DFT (r2SCAN) gives rhombohedral MgIn$_{2}$N$_{2}$ (R$\bar{3}$m) an equilibrium crystal shape (ECS) elongation of 1.38, an ECS flatness of 1, an area fraction of the dominant facet family in the Wulff shape of 97 %, a ⟨γ⟩_Wulff of 0.92 J/m2, an E$_{form}$ (5 nm NP) of -0.224 eV per atom and a particle sphericity from the Wulff construction of 0.80.

DFT (r2SCAN) predicts that monoclinic Li$_{3}$RuO$_{4}$ (P2/c) has an equilibrium crystal shape (ECS) elongation of 1.1, an ECS flatness of 1.16, an area fraction of the dominant facet family in the Wulff shape of 20 %, a ⟨γ⟩_Wulff of 1.024 J/m2, an E$_{form}$ (5 nm NP) of -1.735 eV per atom and a particle sphericity from the Wulff construction of 0.93.

r2SCAN+rVV10 predicts that Mn5Si3-type Y$_{5}$Si$_{3}$ has an equilibrium crystal shape (ECS) elongation of 1, an ECS flatness of 1.22, an area fraction of the dominant facet family in the Wulff shape of 24 %, a ⟨γ⟩_Wulff of 1.469 J/m2, an E$_{form}$ (5 nm NP) of -0.524 eV per atom and a particle sphericity from the Wulff construction of 0.97.

DFT (r2SCAN) gives monoclinic Zr$_{8}$CO$_{3}$ (C2/m) an equilibrium crystal shape (ECS) elongation of 1.14, an ECS flatness of 1.03, a ⟨γ⟩_Wulff of 1.742 J/m2, an E$_{form}$ (5 nm NP) of -1.388 eV per atom and a particle sphericity from the Wulff construction of 0.93.

DFT (r2SCAN) gives Y-124 (Y-124) an equilibrium crystal shape (ECS) elongation of 1.17, an ECS flatness of 1.01, a ⟨γ⟩_Wulff of 0.931 J/m2, an E$_{form}$ (5 nm NP) of -1.798 eV per atom and a particle sphericity from the Wulff construction of 0.94.

DFT (r2SCAN) gives Ni3RhSi2 (Pmc21) an equilibrium crystal shape (ECS) elongation of 1, an ECS flatness of 1.05, an area fraction of the dominant facet family in the Wulff shape of 30 %, a ⟨γ⟩_Wulff of 2.13 J/m2, an E$_{form}$ (5 nm NP) of -0.437 eV per atom and a particle sphericity from the Wulff construction of 0.96.

DFT (r2SCAN) predicts that tetragonal Ti$_{2}$PdCu$_{2}$ (P4/nmm) has an equilibrium crystal shape (ECS) elongation of 1.07, an ECS flatness of 1, an area fraction of the dominant facet family in the Wulff shape of 31.6 %, a ⟨γ⟩_Wulff of 2.04 J/m2, an E$_{form}$ (5 nm NP) of -0.088 eV per atom and a particle sphericity from the Wulff construction of 0.95.

r2SCAN+rVV10 predicts that orthorhombic CuBi (Pmma) has an equilibrium crystal shape (ECS) elongation of 1.09, an ECS flatness of 2.8, an area fraction of the dominant facet family in the Wulff shape of 54 %, a ⟨γ⟩_Wulff of 0.46 J/m2, an E$_{form}$ (5 nm NP) of 0.175 eV per atom and a particle sphericity from the Wulff construction of 0.78.

DFT (r2SCAN) gives orthorhombic LaIrIn$_{4}$ (Cmcm) an equilibrium crystal shape (ECS) elongation of 1, an ECS flatness of 1.028, an area fraction of the dominant facet family in the Wulff shape of 28 %, a ⟨γ⟩_Wulff of 0.99 J/m2, an E$_{form}$ (5 nm NP) of -0.391 eV per atom and a particle sphericity from the Wulff construction of 0.96.

DFT (r2SCAN) predicts that orthorhombic CrIrO$_{4}$ (Cmmm) has an equilibrium crystal shape (ECS) elongation of 1.11, an ECS flatness of 1.38, an area fraction of the dominant facet family in the Wulff shape of 44 %, a ⟨γ⟩_Wulff of 1.639 J/m2, an E$_{form}$ (5 nm NP) of -1.439 eV per atom and a particle sphericity from the Wulff construction of 0.90.

r2SCAN+rVV10 gives rhombohedral CdIn$_{4}$Sb$_{4}$Se (R3m) an equilibrium crystal shape (ECS) elongation of 1.03, an ECS flatness of 1, an area fraction of the dominant facet family in the Wulff shape of 51 %, a ⟨γ⟩_Wulff of 0.52 J/m2, an E$_{form}$ (5 nm NP) of -0.143 eV per atom and a particle sphericity from the Wulff construction of 0.906.

DFT (r2SCAN) gives cubic Hf$_{3}$NbO (Pm$\bar{3}$m) an equilibrium crystal shape (ECS) elongation of 1, an ECS flatness of 1, an area fraction of the dominant facet family in the Wulff shape of 34 %, a ⟨γ⟩_Wulff of 1.997 J/m2, an E$_{form}$ (5 nm NP) of -0.813 eV per atom and a particle sphericity from the Wulff construction of 0.96.

DFT (r2SCAN) predicts that Nb2Cu (Fmmm) has an equilibrium crystal shape (ECS) elongation of 1.04, an ECS flatness of 1.02, a ⟨γ⟩_Wulff of 2.16 J/m2, an E$_{form}$ (5 nm NP) of 0.302 eV per atom and a particle sphericity from the Wulff construction of 0.95.

r2SCAN+rVV10 gives tetragonal Nb$_{3}$B$_{2}$ (P4/mbm) an equilibrium crystal shape (ECS) elongation of 1, an ECS flatness of 1.04, an area fraction of the dominant facet family in the Wulff shape of 34 %, a ⟨γ⟩_Wulff of 3.45 J/m2, an E$_{form}$ (5 nm NP) of -0.389 eV per atom and a particle sphericity from the Wulff construction of 0.97.

r2SCAN+rVV10 gives trigonal BaCd$_{2}$Sb$_{2}$ (P$\bar{3}$m1) an equilibrium crystal shape (ECS) elongation of 1.06, an ECS flatness of 1, a ⟨γ⟩_Wulff of 0.45 J/m2 and an E$_{form}$ (5 nm NP) of -0.554 eV per atom.

DFT (r2SCAN) predicts that BaNdMn2O5 (P4/mmm) has an equilibrium crystal shape (ECS) elongation of 1, an ECS flatness of 1.153, an area fraction of the dominant facet family in the Wulff shape of 57 %, a ⟨γ⟩_Wulff of 1.05 J/m2, an E$_{form}$ (5 nm NP) of -2.670 eV per atom and a particle sphericity from the Wulff construction of 0.92.

r2SCAN+rVV10 gives Sr7In3N2 (Cmmm) an equilibrium crystal shape (ECS) elongation of 1.02, an ECS flatness of 1.01, a ⟨γ⟩_Wulff of 0.731 J/m2, an E$_{form}$ (5 nm NP) of -0.489 eV per atom and a particle sphericity from the Wulff construction of 0.96.

r2SCAN+rVV10 gives orthorhombic ScTaB$_{4}$ (Immm) an equilibrium crystal shape (ECS) elongation of 1.01, an ECS flatness of 1.021, a ⟨γ⟩_Wulff of 3.27 J/m2, an E$_{form}$ (5 nm NP) of -0.721 eV per atom and a particle sphericity from the Wulff construction of 0.92.

DFT (r2SCAN) gives brannerite-type MgV2O6 (C2/m) an equilibrium crystal shape (ECS) elongation of 1.01, an ECS flatness of 1.355, an area fraction of the dominant facet family in the Wulff shape of 30 %, a ⟨γ⟩_Wulff of 0.66 J/m2, an E$_{form}$ (5 nm NP) of -2.600 eV per atom and a particle sphericity from the Wulff construction of 0.88.

DFT (r2SCAN) predicts that Ti5Si3C (P63/mcm) has an equilibrium crystal shape (ECS) elongation of 1, an ECS flatness of 1.04, an area fraction of the dominant facet family in the Wulff shape of 33.3 %, a ⟨γ⟩_Wulff of 2.21 J/m2, an E$_{form}$ (5 nm NP) of -0.634 eV per atom and a particle sphericity from the Wulff construction of 0.96.

r2SCAN+rVV10 predicts that Th3P4-type Th$_{3}$As$_{4}$ has an equilibrium crystal shape (ECS) elongation of 1, an ECS flatness of 1, a ⟨γ⟩_Wulff of 1.38 J/m2, an E$_{form}$ (5 nm NP) of -1.303 eV per atom and a particle sphericity from the Wulff construction of 0.985.

DFT (r2SCAN) predicts that scheelite hafnium germanate has an equilibrium crystal shape (ECS) elongation of 1, an ECS flatness of 1.293, an area fraction of the dominant facet family in the Wulff shape of 22 %, a ⟨γ⟩_Wulff of 1.52 J/m2, an E$_{form}$ (5 nm NP) of -2.703 eV per atom and a particle sphericity from the Wulff construction of 0.94.

DFT (r2SCAN) predicts that orthorhombic Pd$_{3}$Te$_{2}$ (Cmcm) (remark: with most of the surface rearranged) has an equilibrium crystal shape (ECS) elongation of 1.12, an ECS flatness of 1.251, an area fraction of the dominant facet family in the Wulff shape of 18 %, a ⟨γ⟩_Wulff of 0.59 J/m2, an E$_{form}$ (5 nm NP) of -0.243 eV per atom and a particle sphericity from the Wulff construction of 0.94.

DFT (r2SCAN) predicts that beta-pyrochlore CsW$_{2}$O$_{6}$ has an equilibrium crystal shape (ECS) elongation of 1, an ECS flatness of 1, a ⟨γ⟩_Wulff of 0.639 J/m2, an E$_{form}$ (5 nm NP) of -2.269 eV per atom and a particle sphericity from the Wulff construction of 0.96.

r2SCAN+rVV10 predicts that LiNi4Al8 (I4/mmm) has an equilibrium crystal shape (ECS) elongation of 1.05, an ECS flatness of 1, an area fraction of the dominant facet family in the Wulff shape of 35 %, a ⟨γ⟩_Wulff of 1.70 J/m2, an E$_{form}$ (5 nm NP) of -0.280 eV per atom and a particle sphericity from the Wulff construction of 0.94.

r2SCAN+rVV10 gives ScAl2Ge (I4/mmm) an equilibrium crystal shape (ECS) elongation of 1.13, an ECS flatness of 1, an area fraction of the dominant facet family in the Wulff shape of 27 %, a ⟨γ⟩_Wulff of 1.361 J/m2, an E$_{form}$ (5 nm NP) of -0.271 eV per atom and a particle sphericity from the Wulff construction of 0.96.

r2SCAN+rVV10 predicts that tetragonal AgAl$_{5}$Se$_{8}$ (P$\bar{4}$2m) (remark: with most of the surface rearranged) has an equilibrium crystal shape (ECS) elongation of 1, an ECS flatness of 1.44, an area fraction of the dominant facet family in the Wulff shape of 38 %, a ⟨γ⟩_Wulff of 0.50 J/m2, an E$_{form}$ (5 nm NP) of -0.798 eV per atom and a particle sphericity from the Wulff construction of 0.89.

r2SCAN+rVV10 predicts that monoclinic Sb$_{4}$As$_{3}$Se (Pm) has an equilibrium crystal shape (ECS) elongation of 1.06, an ECS flatness of 1.226, an area fraction of the dominant facet family in the Wulff shape of 34 %, a ⟨γ⟩_Wulff of 0.34 J/m2, an E$_{form}$ (5 nm NP) of 0.080 eV per atom and a particle sphericity from the Wulff construction of 0.90.

DFT (r2SCAN) predicts that monoclinic Sr$_{2}$YbTaO$_{6}$ (P2$_{1}$/c) has an equilibrium crystal shape (ECS) elongation of 1.01, an ECS flatness of 1.01, an area fraction of the dominant facet family in the Wulff shape of 23 %, a ⟨γ⟩_Wulff of 1.28 J/m2, an E$_{form}$ (5 nm NP) of -3.235 eV per atom and a particle sphericity from the Wulff construction of 0.94.

r2SCAN+rVV10 predicts that orthorhombic Nb$_{5}$B$_{6}$ (Cmmm) has an equilibrium crystal shape (ECS) elongation of 1.02, an ECS flatness of 1.04, a ⟨γ⟩_Wulff of 3.43 J/m2, an E$_{form}$ (5 nm NP) of -0.568 eV per atom and a particle sphericity from the Wulff construction of 0.95.

DFT (r2SCAN) gives MAX-phase Mo$_{2}$GaC an equilibrium crystal shape (ECS) elongation of 1.38, an ECS flatness of 1, an area fraction of the dominant facet family in the Wulff shape of 49 %, a ⟨γ⟩_Wulff of 1.95 J/m2, an E$_{form}$ (5 nm NP) of 0.081 eV per atom and a particle sphericity from the Wulff construction of 0.94.

DFT (r2SCAN) gives hexagonal Ti$_{8}$C$_{3}$N (P6$_{3}$mc) an equilibrium crystal shape (ECS) elongation of 1.04, an ECS flatness of 1, a ⟨γ⟩_Wulff of 2.375 J/m2, an E$_{form}$ (5 nm NP) of -0.651 eV per atom and a particle sphericity from the Wulff construction of 0.95.